First-principles data

Calculations on Co6ZnGeC2 in P4/mmm (-0.8% biaxial strain in the (001) plane) with LDA yield a lattice strain perpendicular to the (001) planes of 0.569 %.
Calculations on θ-CuGa2 in P4/mmm, no. 123 (+3% biaxial strain in the (001) plane) with LDA yield a lattice strain perpendicular to the (001) planes of -1.982 %.
With PBE, we obtain for L10 FePt in P4/mmm, no. 123 (-0.8% biaxial strain in the (001) plane) a lattice strain perpendicular to the (001) planes of 0.763 %.
Calculations on cristobalite-type BPO4 in I-4, no. 82 (+0.8% biaxial strain in the (001) plane) with PBEsol yield a lattice strain perpendicular to the (001) planes of -0.435 %.
Calculations on Sc6HgAlC2 in P4/mmm, no. 123 (-1.5% biaxial strain in the (001) plane) with PBEsol yield a lattice strain perpendicular to the (001) planes of 0.701 %.
Calculations on Fe8Co7Ni in P4/mmm (+1% biaxial strain in the (001) plane) with PBE yield a lattice strain perpendicular to the (001) planes of -1.201 %.
With PBE, we obtain for Ta2W2Mo in I4mm, no. 107 (+3% biaxial strain in the (001) plane) a lattice strain perpendicular to the (001) planes of -2.250 %.
With PBE, we obtain for Hg-1223 (HgBa2Ca2Cu3O8) (+0.5% biaxial strain in the (001) plane) a lattice strain perpendicular to the (001) planes of -0.239 %.
Calculations on Ca2CoAg in P4/mmm, no. 123 (+2% biaxial strain in the (001) plane) with PBEsol yield a lattice strain perpendicular to the (001) planes of -2.500 %.
Calculations on Ni2TeCS2 in P21 (+1% biaxial strain in the (001) plane) with PBE yield a lattice strain perpendicular to the (001) planes of -0.854 %.
Calculations on NaFeAs in P4/nmm, no. 129 (+1.2% biaxial strain in the (001) plane) with PBEsol yield a lattice strain perpendicular to the (001) planes of -1.254 %.
With PBEsol, we obtain for NaMgAs in P4/nmm, no. 129 (-0.75% biaxial strain in the (001) plane) a lattice strain perpendicular to the (001) planes of 0.444 %.
Calculations on GeTiO4 in P-421m, no. 113 (+0.8% biaxial strain in the (001) plane) with PBE yield a lattice strain perpendicular to the (001) planes of -0.521 %.
With PBEsol, we obtain for TiMoIr3Co3 in P-4m2, no. 115 (+1% biaxial strain in the (001) plane) a lattice strain perpendicular to the (001) planes of -0.896 %.
With PBEsol, we obtain for V3PdCu3Mg in P4mm, no. 99 (+2.4% biaxial strain in the (001) plane) a lattice strain perpendicular to the (001) planes of -3.410 %.
Calculations on InHF2 in P4/mmm, no. 123 (-2.4% biaxial strain in the (001) plane) with PBEsol yield a lattice strain perpendicular to the (001) planes of 0.633 %.